[transition-state theory on rev-vdW-DF2//r²SCAN+rVV10] methylated amorphous SiO₂ with 2.8 Si-CH₃/nm² and 1.4 OH/nm² (model of SiOCH), reaction OH* + PhCOOH → C7H5O2* + H2O (PhCOOH = benzoic acid), 10 Pa gas pressure, 1.45 nm² cell (remark: not checked against measurements; one patch of a glass that a learned potential made; the slab may have a lower form): −k_B d ln k_des/d(1/T) of the gaseous product at 250 °C = 0.35 eV, log10 of the first-order rate constant for desorption of the gaseous product in s⁻¹ at 250 °C = 11.2
[r2SCAN] a-InGaZnO₄ at a low density of 4.75 g/cm³, In atom (bonded to 5 O at 2.10 to 2.15 Å), undefected host, quenched structure no. 7 (remark: such values missed their lab check, which had only other elements; a learned potential made the glass): nuclear quadrupole interaction constant C_Q(¹¹⁵In) = 273 MHz, electric-field-gradient (EFG) asymmetry η = 0.23
[scalar-relativistic r²SCAN] Ti + Zr system (two neutral atoms in free space), lowest state found, φ defined by V(r) = (Z_1Z_2e²/4πε_0r)φ(r) (remark: not checked against measurements; r2SCAN's free Ti atom has a configuration that isn't the lowest in CCSD(T); r2SCAN's free Zr atom has a configuration that isn't the lowest in CCSD(T)): screening function of the repulsive pair potential at 1.5 Å = 0.000892, screening function of the repulsive pair potential at 1.6 Å = 0.000395, screening function of the repulsive pair potential at 1.8 Å = -0.000123, screening function of the repulsive pair potential at 2 Å = -0.000315
[rev-vdW-DF2] RuF₄/Ru(0001) (remark: some starts fell apart, so it may be short-lived): d_min(Ru_ads-Ru_surf) = 2.23 Å, d(F_ads–Ru_surf), shortest = 2.21 Å, maximum Ru–F bond distance in the adsorbate = 2.05 Å
[r²SCAN-D4//PBE0-D3(BJ)] gas-phase reaction ZrCp2Me2 → ZrCp2Me + Me (remark: not checked against measurements): BDE_298 = 241.7 kJ mol⁻¹
[r2SCAN] amorphous ternary oxide containing indium and gallium in a mole ratio of 1 to 5, O atom (bonded to 3 Ga; 3.21 Å from the defect) at interstitial H (charge -1; as a hydroxyl; nearest metals Ga at 2.6 Å, Ga at 2.6 Å, Ga at 2.7 Å, Ga at 2.8 Å and Ga at 2.8 Å) (remark: such values missed their lab check; a learned potential made the glass; metals trap two of the electrons, and in HSE06 such forms are almost never as stable as charge +1; includes a lasting rearrangement of the glass): oxygen-17 quadrupolar coupling C_Q = 4.67 MHz, electric-field-gradient (EFG) asymmetry η = 0.47
[r²SCAN+rVV10] ZnEt2 adsorbed on β-Si3N4(0001) with 6.0 OH and 6.0 NH per nm², coverage 0.67 per nm², intact (remark: the surface is metastable, as it has a lower form): adsorbate charge state from Bader charge analysis (net charge, electron gain negative) = 0.02 e, ΔE_vac on adsorption = -0.34 eV
[r²SCAN+rVV10] H-terminated Si(001)-(2×1) with a subsurface Sn neighbour (one atom, just below the reaction site), reaction H* + H* → H2(g) (recombinative desorption) at the two atoms of one dimer (Si-H and Si-H), periodic surface cell, 2.36 nm²: ZPE correction to the barrier = -0.10 eV, zero-point vibrational contribution to the energy of reaction to the separated products = -0.16 eV
[HSE06] α-aluminum(III) oxide (R-3c, No. 167), N–N defect pair (NO–NO), charge -1, spin 1/2, about C1 symmetry, nucleus: Al with 5 O at 1.87 to 1.98 Å and 1 N at 1.99 Å, 4.58 Å from the atom with the most spin: aluminum-27 nuclear quadrupole coupling eQV_zz/h = -2.68 MHz, EFG asymmetry (V_xx − V_yy)/V_zz = 0.53, ∫(ρ↑ − ρ↓) dV over the atom's Voronoi cell = 0.027 electrons, s contribution to the site's PAW-sphere spin magnetisation = 0.006 electrons, net p-electron spin within the atom's projector augmented-wave sphere = 0.012 electrons, N_d↑ − N_d↓ in the atom's PAW sphere = 0.006 electrons
[r2SCAN] trigonal yttrium oxide fluoride, substitutional Zn impurity at the Y site (ZnY): Q_Bader(Zn), q = +1 = 1.42 e, Q_Bader(Zn), q = -1 = 1.33 e
[PBEsol] C14 Laves phase BaNa₂ (P6₃/mmc, No. 194), r2SCAN-relaxed structure (remark: a lower, magnetic state may exist): ballistic conductance per unit area across the (0001) plane = 0.160 ×10¹⁵ S/m², ballistic conductance per unit area across the (10-10) plane = 0.188 ×10¹⁵ S/m², ballistic conductance per unit area across the (11-20) plane = 0.193 ×10¹⁵ S/m², ballistic conductance per unit area across the (10-11) plane = 0.191 ×10¹⁵ S/m²
[PBEsol on HSE06 geometries] (001)Si/SiO₂ structure (model no. 3), Si dangling bond (backed by three Si) (charge -1; 0.6 Å into the Si from the interface; nearest its centre are Si at 0.0 Å, Si at 2.4 Å and Si at 2.4 Å) in a stack (remark: atoms' shifts narrowly missed their lab check; one small model of the interface): defect-induced O 1s BE shift in the initial-state approximation (one atom, 4.1 Å from the defect center) = -0.33 eV
[r2SCAN] amorphous mixed oxide of indium, gallium and zinc in the atomic proportions 1:3:2, O atom (of a hydroxyl; neighbours Zn at 1.97 Å (which has 4 O), In at 2.11 Å (6 O); H at 0.984 Å; 0.98 Å from the defect) at interstitial H (charge +1; as a hydroxyl; nearest metals Zn at 2.5 Å, In at 2.7 Å, Zn at 2.8 Å, Ga at 3.0 Å and Zn at 3.0 Å) (remark: such values missed their lab check; a learned potential made the glass): oxygen-17 quadrupolar coupling C_Q = -5.96 MHz, electric-field-gradient (EFG) asymmetry η = 0.79
[ωB97M-V//ωB97X-D3(BJ)] gaseous CoI(CO)3, name: tricarbonyliodocobalt: Co-centred 3d character of the orbital holding the additional electron in the structurally relaxed anion = 65 %, C-centred 2p character of the orbital holding the additional electron in the structurally relaxed anion = 12 %, I-centred 5p character of the orbital holding the additional electron in the structurally relaxed anion = 9 %, O-centred 2p character of the orbital holding the additional electron in the structurally relaxed anion = 6 %, C-centred 2s character of the orbital holding the additional electron in the structurally relaxed anion = 4 %, r_rms (added-electron orbital, anion at its optimized geometry) = 1.6 Å
[LDA on r²SCAN+rVV10 geometries] free-standing (-111) slab of monoclinic (P21/c) HfO₂ with 5 cation layers, with 1 adsorbed HCl per face in a 44 Å² surface unit cell (remark: not checked against measurements; sensitive to the arrangement of H): absolute electrostatic potential energy difference between the vacuum regions on either side of the slab = 0.00 eV
[LAK on r²SCAN geometries] amorphous In-Zn oxide (In:Zn = 1:1), O atom (bonded to 1 In and 3 Zn at 1.96 to 2.12 Å), defect-free, quenched sample 1 (remark: such values missed their lab check; a learned potential made the glass; the sign means little, as η is near 1): oxygen-17 quadrupolar coupling C_Q = -2.52 MHz
[rev-vdW-DF2] reaction HCl* → Cl* + H* on Si-terminated tetragonal MoSi2(112) precovered with 3.2 Cl per nm², cell cross-section 1.24 nm^2 (remark: this method missed its lab check on clean surfaces' barriers; any barrier to entering the layer is left out): transition-state level on the energy profile, with the gas-phase reactant as zero = 0.01 eV
[r²SCAN-D4/SMD//B3LYP-D4] Si–C bond cleavage in Si(CH₂SiH₃)₂F-CH₂SiH₃ (SiC or SiCO cluster model) via acid hydrolysis with H₃O⁺ in water, reactants plus 3 explicit H2O, etchant conc. 1 M, direct non-adduct route (remark: this method missed its lab check; probably too high, as the hydronium must stay beside the bond): ΔG(separated reactants → reactant complex) at 25 °C = 39.9 kJ mol⁻¹, Gibbs energy of the first transition state relative to the separated reactants (2 H transfers, 25 °C) = 158.7 kJ/mol, free energy of the intermediate before bond cleavage with respect to the isolated reactants at 25 °C = 155.7 kJ mol⁻¹, ΔG of the product complex vs. separated reactants (25 °C) = -48.3 kJ mol⁻¹
[r²SCAN+rVV10//rev-vdW-DF2] CH₃CH₂CH₃/Mo(110) (remark: the same calculation in rev-vdW-DF2 missed its lab check): adsorption energy, with more negative values meaning stronger binding = -0.46 eV, energy of formation from CH₄(g) and H₂(g) = 1.05 eV
[ωB97M-V//r²SCAN+rVV10] ScF₃(100) at its fivefold site, reaction Sc* + 3 F* + HCl(g) → Sc vacancy + ScF2Cl(g) + HF(g) at a top Sc atom (originally bonded to 5 F), 1.62 nm^2 surface supercell (remark: r2SCAN+rVV10 missed its lab check on which materials etch; the vacancy's form may be peculiar to r2SCAN+rVV10): ΔE_rxn per atom removed (overall reaction) = 5.56 eV
[r2SCAN] m-ZrO₂(010) with TiN(001) top and bottom electrodes, Zr atom (bonded to 6 O at 2.05 to 2.21 Å; 3.5 Å into the monoclinic ZrO2(010) from the electrode's outer plane) in a stack (remark: one small model of the interface; the stack has a lower, rebuilt form; the stack's own moments are left out): net atomic charge of Zr from Bader analysis of the ground state = 2.63 e, number of screening electrons drawn onto the core-hole atom in states within roughly 1 eV of the Fermi energy = 0.85
[r2SCAN] N on O's site in amorphous In-Ga-Zn oxide (In:Ga:Zn = 2:1:3), charge +1, as N bonded to an O, with O bonded to Zn at 1.92 Å, In at 2.36 Å, and N bonded to Zn at 2.05 Å, In at 2.10 Å, In at 2.17 Å (remark: a learned potential made the glass): oxygen–nitrogen bond length = 1.517 Å, harmonic frequency of the defect's highest localized mode with the host clamped = 767 cm⁻¹, net Bader charge of that oxygen atom = -0.89 e, net Bader charge of that nitrogen atom = -0.90 e
[rev-vdW-DF2] single K atom on freestanding monolayer 1H-TaS₂ with an O_S substitutional defect in the upper face, adsorption minimum, atom coming from beneath the sheet: Bader charge on the K atom = 0.88 e, Hirshfeld atomic spin moment, K = 0.00 Bohr magnetons, total magnetization = 0 Bohr magnetons, shortest potassium–sulfur distance = 3.04 Å
[rev-vdW-DF2 with HSE06 band edges] Ge4Se3S (P-1), interstitial As, an ordered alloy, with the pure elements as reservoirs (remark: a lower state may be missing; not checked against measurements): E_form (E_F at midgap) = 1.24 eV, equilibrium charge state for a mid-gap Fermi level = -1 e